DFT results

rVV10 run on copper metasilicate (CuSiO₃) in No. 51, substitutional phosphorus impurity at the oxygen site (2-fold site), 1 in 18 (remark: not the ground state) finished: substitution energy E_sub = 5.14 eV
PET-OMat-S (machine-learned potential) run on PtLaAs in No. 194, substitutional germanium impurity at the arsenic site, 1 in 12 finished: substitution energy E_sub = 0.69 eV
MACE-MPA-0 (machine-learned potential) run on blue gold (In₂Au), substitutional strontium impurity at the indium site, 1 in 16 finished: substitution energy E_sub = -0.69 eV
vdW-DF2 run on MnCuIn₂S₄ in No. 121, substitutional zinc impurity at the indium site, 1 in 8 (remark: doubtful: it includes the strain energy of another functional's geometry) finished: substitution energy E_sub = -1.39 eV